Crystal; Symmetry; System; Functional; Remark; Result
SiV2MoO10; P-4, #81; -; PET-MAD-S 1.6+D3(BJ) (machine-learned potential); -; "Voigt–Reuss–Hill shear modulus 39.92 GPa; Young's modulus (Voigt–Reuss–Hill average) 90.91 GPa; elastic modulus C11 150.1 GPa; elastic modulus C12 1.93 GPa; elastic modulus C13 19.12 GPa; elastic modulus C33 44.48 GPa"
perovskite KMgF3; Pm-3m, #221; neutral fluorine vacancy (V_F), 40-atom cell; PBE+D3; doubtful: a missing or small moment may come from starting with too little spin, or none; "calculated widest DOS gap near the Fermi level E_F 5.645 eV; calculated highest occupied to lowest unoccupied eigenvalue gap 0.000 eV"
In4Se3S; R3m, #160; -; PBE+D3(BJ); -; "ρ 5.297 g/cm3; mean distance to the closest neighbouring atom 2.630 angstrom; unit-cell edge length a 4.006 angstrom; c-axis length 49.27 angstrom; average distance d_avg from Se to the 3 nearest atoms 2.652 angstrom; average distance d_avg from S to the 3 nearest atoms 2.565 angstrom"
Fe2P-type Pd2Si(10-10) surface; -; 22.2 Å film; GGA-PBEsol; -; DOS within ~0.2 eV of E_F 0.208 states/eV per atom